First-principles data

| Compound | System | Method | Remark | Result |
|---|---|---|---|---|
| wet-etch step in which aqueous OH⁻ breaks the Si-Ge bond of the SiGe cluster model SiF3-Ge(SiH3)3 | associative attack at 1 molar etchant, with 3 more water molecules included explicitly | r2SCAN-D4/SMD//B3LYP-D4 | this method missed its lab check; in ωB97M-V/SMD it lies below a neighboring minimum, so is no barrier from that side | G_rel of the 4th TS (H transfer, 25 °C, zero at separated reactants) -74.1 kJ mol⁻¹; ΔG‡ of TS5 measured from the separated reactants (H-transfer step, 25 °C) -76.8 kJ mol⁻¹ |
| the aqueous cleavage of the Si-O bond of SiF3-OAl(OH)3⁻ (a cluster model of a silicate of Al) by H3PO4 | 3 further explicit waters, etchant at 1 mol/L, associative path | ωB97M-V/SMD//B3LYP-D4 | this method missed its lab check; includes the metal's uptake of water; the metal may hold too few waters; forms with a further bridge, which can be much lower, were left out | G_rel of the 4th TS (H transfer, 25 °C, zero at separated reactants) -1.0 kJ mol⁻¹; ΔG of adduct intermediate IM4 with respect to the separate reactants at 25 °C -3.5 kJ mol⁻¹; free energy of TS5 (Si-O bond breaking) at 25 °C with respect to the separated reactants 27.7 kJ mol⁻¹; free energy of the product complex with respect to the isolated reactants at 25 °C -1.4 kJ mol⁻¹ |
| the aqueous cleavage of the Ge-Ge bond of Ge(OH)F2-GeH3 (a cluster model of germanium) by HF2⁻ | 3 further explicit waters, etchant at 1 mol/L, associative path | ωB97M-V/C-PCM//B3LYP-D4 | this method missed its lab check | ΔG(isolated reactants → TS4 with 2 H transfers) at 25 °C 115.8 kJ mol⁻¹; free energy of the product complex with respect to the isolated reactants at 25 °C -20.0 kJ mol⁻¹ |
| wet-etch step in which aqueous NH2O⁻ breaks the SiH2-Si bond on a Si(100)-like edge of the H-capped Si10 cage | associative attack at 1 molar etchant, with 3 more water molecules included explicitly | ωB97M-V/C-PCM//B3LYP-D4 | this method missed its lab check | G_rel of the 4th TS (H transfer, 25 °C, zero at separated reactants) 44.3 kJ mol⁻¹; free energy of the product complex with respect to the isolated reactants at 25 °C -54.0 kJ mol⁻¹ |
| wet-etch step in which aqueous NH2O⁻ cleaves SiF3-H at the Si-H bond | associative attack at 1 molar etchant, with 3 more water molecules included explicitly | r2SCAN-D4/SMD//B3LYP-D4 | this method missed its lab check | Gibbs energy of the fourth transition state relative to the separated reactants (Si-H breaks and H transfer, 25 °C) -49.2 kJ/mol; free energy of the product complex with respect to the isolated reactants at 25 °C -154.5 kJ mol⁻¹ |
| acid hydrolysis of the Si–N bond in the silicon nitride cluster model SiF3-NHSi(NH2)3 by H3O⁺ in aqueous solution | associative attack at 1 molar etchant, with 3 more water molecules included explicitly | LC-ωPBE-D3(BJ)/SMD//B3LYP-D4 | this method missed its lab check | fourth transition-state free energy with respect to infinitely separated reactants (silicon–nitrogen bond cleavage, 25 °C) -24.3 kJ mol⁻¹; free energy of the product complex with respect to the isolated reactants at 25 °C -68.2 kJ mol⁻¹ |
| the aqueous oxidation of the Si-B bond of SiH2(OH)-BH3⁻ (a cluster model of boron-doped silicon) by H2SO5 | 3 further explicit waters, etchant at 1 mol/L, its parts already together, multistep oxidation | LC-ωPBE-D3(BJ)/SMD//B3LYP-D4 | this method missed its lab check | Gibbs energy of the fourth transition state relative to the separated reactants (B-O forms, Si-B breaks, O-O breaks and 2 H transfers, 25 °C) 84.4 kJ/mol; free energy of the product complex with respect to the isolated reactants at 25 °C -491.3 kJ mol⁻¹ |
| Si–N bond cleavage in the silicon nitride cluster model Si(NHSiH3)(NH2)2-NH2 by HF with H3PO4 in aqueous solution | extra explicit H2O: 3, etchant: 1 mol/L, preassociated, mechanism: associative | r2SCAN-D4/SMD//B3LYP-D4 | this method missed its lab check | ΔG(TS4) vs. separated reactants (Si-O breaks, H transfer, 25 °C) -34.6 kJ mol⁻¹; ΔG of adduct intermediate IM4 with respect to the separate reactants at 25 °C -98.1 kJ mol⁻¹; free energy of TS5 (Si-N bond breaking) at 25 °C with respect to the separated reactants -57.1 kJ mol⁻¹; free energy of the product complex with respect to the isolated reactants at 25 °C -141.3 kJ mol⁻¹ |
| the aqueous cleavage of the Si-N bond of SiF3-NHSi(NH2)3 (a cluster model of silicon nitride) by OH⁻ | 3 further explicit waters, etchant at 1 mol/L, associative path | ωB97M-V/SMD//B3LYP-D4 | this method missed its lab check | fourth transition-state free energy with respect to infinitely separated reactants (silicon–nitrogen bond cleavage, 25 °C) -30.1 kJ mol⁻¹; free energy of the product complex with respect to the isolated reactants at 25 °C -89.6 kJ mol⁻¹ |
| the aqueous cleavage of the Si-O bond of SiF3-OSiH3 (a cluster model of SiO2) by water (helped by acetic acid) | 3 further explicit waters, etchant at 1 mol/L, associative path | PBE0-D3(BJ)/SMD//B3LYP-D4 | this method missed its lab check | fourth transition-state free energy with respect to infinitely separated reactants (silicon–oxygen bond cleavage, 25 °C) 33.1 kJ mol⁻¹; free energy of the product complex with respect to the isolated reactants at 25 °C 19.9 kJ mol⁻¹ |
| F⁻ attack on a SiF3-N(CH3)SiH3 cluster representing SiCN with Si–N bond rupture in aqueous medium | associative attack at 1 molar etchant, with 3 more water molecules included explicitly | r2SCAN-D4/SMD//B3LYP-D4 | this method missed its lab check | fourth transition-state free energy with respect to infinitely separated reactants (silicon–nitrogen bond cleavage, 25 °C) -39.1 kJ mol⁻¹; free energy of the product complex with respect to the isolated reactants at 25 °C -60.0 kJ mol⁻¹ |
| the aqueous cleavage of the Si-O bond of Si(NH2)(OH)2-OSiH3 (a cluster model of silicon oxynitride) by OH⁻ with N(CH3)4⁺ | 3 further explicit waters, etchant at 1 mol/L, its parts already together, associative path | r2SCAN-D4/SMD//B3LYP-D4 | this method missed its lab check | fourth transition-state free energy with respect to infinitely separated reactants (silicon–oxygen bond cleavage, 25 °C) 21.0 kJ mol⁻¹; free energy of the product complex with respect to the isolated reactants at 25 °C -25.5 kJ mol⁻¹ |
| OH⁻-mediated cleavage of the Si–N bond in the Si-rich SiN_x cluster Si(SiH3)2(NH2)–NHSiH3 in aqueous solution | associative attack at 1 molar etchant, with 3 more water molecules included explicitly | r2SCAN-D4/SMD//B3LYP-D4 | this method missed its lab check; in ωB97M-V/SMD it lies below a neighboring minimum, so is no barrier from that side | G_rel of the 4th TS (H transfer, 25 °C, zero at separated reactants) 27.1 kJ mol⁻¹ |
| aluminum silicate model compound SiF3-OAl(OH)2(H2O) undergoing Si–O cleavage by HF2⁻ in aqueous medium | associative attack at 1 molar etchant, with 3 more water molecules included explicitly | LC-ωPBE-D3(BJ)/SMD//B3LYP-D4 | this method missed its lab check; includes the metal's uptake of water; the metal may hold too few waters; forms with a further bridge, which can be much lower, were left out | fourth transition-state free energy with respect to infinitely separated reactants (silicon–oxygen bond cleavage, 25 °C) -2.2 kJ mol⁻¹; free energy of the product complex with respect to the isolated reactants at 25 °C -20.4 kJ mol⁻¹ |
| hydrolytic Si–N scission mediated by aqueous NH3 in a Si(NH2)(OH)2-NHSiH3 cluster representing silicon nitride | associative attack at 1 molar etchant, with 3 more water molecules included explicitly | LC-ωPBE-D3(BJ)/SMD//B3LYP-D4 | this method missed its lab check | G_rel of the 4th TS (H transfer, 25 °C, zero at separated reactants) 29.8 kJ mol⁻¹; ΔG of adduct intermediate IM4 with respect to the separate reactants at 25 °C 18.1 kJ mol⁻¹; free energy of the product complex with respect to the isolated reactants at 25 °C -4.2 kJ mol⁻¹ |
| Si–N bond cleavage in the silicon nitride cluster model Si(NH2)F2-NHSiH3 by HF with HCl in aqueous solution | extra explicit H2O: 3, etchant: 1 mol/L, preassociated, mechanism: associative | DLPNO-CCSD(T)/CBS//B3LYP-D4 plus ωB97M-V/SMD solvation | this method missed its lab check | ΔG(TS4) vs. separated reactants (Si-N breaks, H transfer, 25 °C) -53.4 kJ mol⁻¹; free energy of the product complex with respect to the isolated reactants at 25 °C -120.7 kJ mol⁻¹ |